Li2NbPN4 (Pc, no. 7) / DFT (r2SCAN) / magnetic moment per atom 0.00 μB/atom
(100)-oriented copper aluminum disulfide surface (Pna21, no. 33) / r2SCAN+rVV10 / surface formation energy 0.79 J m-2
Li3Ba5Ag2Te5F5 (P2/c, no. 13), substitutional O impurity at the F site (O_F) / the study of a defect (r2SCAN, against HSE06's band edges) / ΔEf of the defect at midgap under optimal growth conditions for its formation -0.38 eV
Zr10C9 (C2/c), (201) surface / DFT (r2SCAN) / surface formation energy 1.77 J m-2
ZrCoAs (Pnma) / DFT (r2SCAN) (remark: the magnetic order is undecided) / largest atom-resolved magnetic moment 0.47 μB / magnetization 0.00 T / abs((N_↑ − N_↓)/(N_↑ + N_↓)) at EF 0.00 % / min(E_non-FM) − EFM -2 meV per magnetic atom
(10-12)-oriented BaCuGa surface (P63/mmc, no. 194) / DFT (r2SCAN) / surface formation energy 0.58 J m-2
(1-10)-oriented V8O15 surface (P-1, no. 2) / DFT (r2SCAN) / surface formation energy 0.88 J m-2
(001)-oriented SrSnAs2 surface (C2/c, no. 15) / r2SCAN+rVV10 / surface formation energy 0.69 J m-2
CsB4CN3 (P63/mmc, no. 194) / DFT (r2SCAN) / volume per atom 15.1 Å³/atom
(0001)-oriented SiNH surface (R3m, no. 160) / r2SCAN+rVV10 / surface formation energy 0.12 J m-2
(10-11)-oriented Sc2Fe3Co surface (R-3m, no. 166) / DFT (r2SCAN) / surface formation energy 2.24 J m-2
indium nitride (P42/mnm, no. 136) / the study of doping limits (r2SCAN+rVV10, against HSE06's band edges) / n-type dopability limit below the conduction-band minimum (CBM) -2.72 eV / p-type pinning level E_pin − E_VBM 0.21 eV